| formula | space group | system | method | remark | result |
|---|---|---|---|---|---|
| monoclinic HfO₂ | P2₁/c | W-for-Hf substitution, net spin 2 μB at charge 0 and 3 μB at charge -1 | DFT-HSE06 | from an extrapolated curve; such barriers missed their lab check, and real ones can be far lower | E_b,n (classical, CC diagram, q = 0 before capture) 0.07 eV; Marcus activation energy for electron capture by the defect in charge state 0 0.06 eV |
| β-Si3N4 | P63/m | Ge on Si's site next to a vacancy of N, on the N site with 3 Si neighbours at a mean 1.74 Å, net spin 0 μB at charge +1 and 1 μB at charge 0, in a metastable form at charge 0 | HISS | such barriers missed their lab check, and real ones can be far lower | E_b,n (classical, CC diagram, q = +1 before capture) 0.95 eV; Marcus activation energy for electron capture by the defect in charge state +1 0.80 eV |